Simulation summary

PBEsol predicts that Sc4Sr2S5O3 [Amm2] (remark: doubtful: the cell and its end members may not have kept one structure) has a formation energy referenced to the Cmcm phases of SrSc2O4 and SrSc2S4 of 121.3 meV atom⁻¹.